First-principles data

compound & symmetry & case & method & remark & result & experimental value \\
\hline
hexagonal TaPtSi & P6$_3$mc, No. 186 & - & r2SCAN meta-GGA & - & ρλ along the c-axis 15.20 10⁻¹⁶ Ω m² & - \\
cubic Ti$_3$Bi & Pm$\bar{3}$n, No. 223 & - & PBEsol+DMFT & - & calculated band-gap energy 0.00 eV & Ti3Bi (phase not stated): band gap = 0 eV (a metal, no gap) \\
monoclinic RbKCaSnO$_4$ & P2/m, No. 10 & (001)-plane biaxial strain: +1.5% & r2SCAN meta-GGA & - & unit-cell parameter a 5.960 angstrom; b-axis lattice constant 3.395 angstrom; lattice parameter c 6.483 angstrom; crystallographic density D$_x$ 4.598 g/cc; mean nearest-neighbor separation 2.314 angstrom; shortest Rb–neighbor distance in the first coordination shell 2.863 angstrom & - \\
rhombohedral Si$_4$GePt$_3$ & R3, No. 146 & - & MACE-MPA-0 (machine-learned potential) & without LO-TO splitting & highest phonon wavenumber at q = 0 (without LO–TO splitting) 318 1/cm & - \\
hexagonal Na$_2$ZrF$_6$ & P$\bar{6}$2m, No. 189 & - & r2SCAN meta-GGA & - & electron band mass 1.90 m_e & - \\
SnCd4Se5 & I-4 & - & PET-OMAD-S (machine-learned potential) & - & lowest zone-center optical phonon frequency (negative if imaginary) 40.93 1/cm & - \\
orthorhombic Ga$_2$Al$_3$As$_3$Sb$_2$ & Imm2, No. 44 & (001)-plane biaxial strain: -1.5% & DSH & - & calculated lowest direct band-gap energy E$_{dir}$ 1.524 eV & - \\
MoP4 & C2/m & - & PBEsol+DMFT & - & calculated band-gap energy 0.00 eV & - \\
tetragonal Y$_3$Au$_2$Ag & P4/mmm, No. 123 & - & r2SCAN meta-GGA & - & average volume per atom 23.3 Å³ per atom & - \\
rhombohedral Zr$_2$RuCo$_3$ & R$\bar{3}$m, No. 166 & - & r2SCAN meta-GGA & doubtful: the cells may be in different spin or electronic states, so their differences needn't come from the stated change & average volume per atom 14.1 Å³ per atom & - \\
K5AuBr4 & C2/m & - & PET-OMAD-S (machine-learned potential) & - & lowest zone-center optical phonon frequency (negative if imaginary) 34.22 1/cm & - \\
tetragonal MnGaSi & P4/nmm, No. 129 & - & HSE06 hybrid DFT & - & calculated band-gap energy 1.71 eV & - \\
BaV2O6 & C2/m & - & DFT (PBEsol) & - & lowest zone-center optical phonon frequency (negative if imaginary) 63.53 1/cm & - \\
rhombohedral FrCoF$_6$ & R$\bar{3}$, No. 148 & - & r2SCAN meta-GGA & - & maximum spin magnetic moment on a single atom 1.464 μ_B & - \\
cubic Cu$_3$N & Pm$\bar{3}$m, No. 221 & +2.4% (110) biaxial strain, out-of-plane dimension fixed & HSE06 hybrid DFT & - & mean nearest-neighbor separation 1.938 angstrom; shortest N–neighbor distance in the first coordination shell 1.932 angstrom; largest N–ligand distance in the first coordination shell 1.955 angstrom & - \\
PoTeSe4 & C2 & - & r2SCAN+D3(BJ) & - & electron band mass 0.15 m_e & - \\